When Nb$_5$B$_2$As (No. 69) is calculated with DFT (r2SCAN), the electronic DOS in a window of about ±0.4 eV centered on the Fermi energy is 0.277 states/eV per atom.
We ran DFT (PBEsol) on a neutral W antisite on the Ga site (W$_\text{Ga}$) in W$_2$GaSi$_3$ (No. 99) (24-atom simulation cell) and found that its electronic DOS in a window of about ±0.4 eV centered on the Fermi energy is 0.244 states/eV per atom.
When a neutral Au antisite on the Sc site (Au$_\text{Sc}$) in ordered Mg$_{1.5}$Zn$_{0.5}$ScAu (No. 115) (32-atom simulation cell) is calculated with DFT (PBEsol), the electronic DOS in a window of about ±0.4 eV centered on the Fermi energy is 0.510 states/eV per atom.
We ran HSEsol on P-site Se (Se$_\text{P}$) (site 1 of 2) in LaYIr$_2$P$_2$O$_2$ (No. 99) (1 of 8 replaced) and found that its electronic DOS in a window of about ±0.4 eV centered on the Fermi energy is 0.147 states/eV per atom.
We ran hybrid DFT (HSE06) on a neutral vacancy on the O sublattice (V$_\text{O}$) (site 1 of 2) in SrYO (No. 2) (36-atom simulation cell) and found that its electronic DOS in a window of about ±0.4 eV centered on the Fermi energy is 0.598 states/eV per atom.
When Hf-site Pt (Pt$_\text{Hf}$) (12-fold site) in Hf$_5$Te$_4$ (No. 87) (with 4% platinum) is calculated with DFT (PBEsol), the electronic DOS in a window of about ±0.4 eV centered on the Fermi energy is 0.541 states/eV per atom.
When La$_3$Au$_8$In$_3$ (No. 12) is calculated with hybrid DFT (HSE06), the electronic DOS in a window of about ±0.4 eV centered on the Fermi energy is 0.434 states/eV per atom.
We ran OFR2 on Pb substituting for Si in SrAgCuSi2 (I-4m2) (1 in 10) and found that its electronic DOS in a window of about ±0.4 eV centered on the Fermi energy is 0.335 states/eV per atom.
We ran BEEF-vdW on Ti-site Mn (Mn$_\text{Ti}$) (14-fold site) in Ti$_5$Ni$_3$ (No. 123) (1 of 20 replaced) and found that its electronic DOS in a window of about ±0.4 eV centered on the Fermi energy is 1.106 states/eV per atom.
We ran rVV10 on W-site Bi (Bi$_\text{W}$) (site 1 of 3) in NbW$_3$Se$_7$Te (No. 156) (1 of 9 replaced) and found that its electronic DOS in a window of about ±0.4 eV centered on the Fermi energy is 0.367 states/eV per atom.
We ran r²SCAN+SOC on a neutral native Ag interstitial (Ag$_\text{i}$) in Ag$_4$Al$_3$ (No. 160) (28-atom simulation cell) (remark: doubtful) and found that its electronic DOS in a window of about ±0.4 eV centered on the Fermi energy is 0.240 states/eV per atom.
We ran HSE12s on Mo3Ru (Pm-3n) and found that its electronic DOS in a window of about ±0.4 eV centered on the Fermi energy is 0.843 states/eV per atom.
We ran r²SCAN+D3(BJ) on Te-site As (As$_\text{Te}$) (site 1 of 2) in ordered HfSe$_{1.5}$Te$_{0.5}$ (No. 156) (1 of 8 replaced) and found that its electronic DOS in a window of about ±0.4 eV centered on the Fermi energy is 0.128 states/eV per atom.
When a neutral Pt-on-Au antisite in Pt6AuIn (P4/mmm) (32-atom cell) is calculated with mBEEF, the electronic DOS in a window of about ±0.4 eV centered on the Fermi energy is 0.882 states/eV per atom.
When Hf$_2$NbAg (No. 123) is calculated with DFT (r2SCAN), the electronic DOS in a window of about ±0.4 eV centered on the Fermi energy is 0.969 states/eV per atom.
We ran DFT (PBEsol) on LaRhAsO (No. 129) and found that its electronic DOS in a window of about ±0.4 eV centered on the Fermi energy is 0.490 states/eV per atom.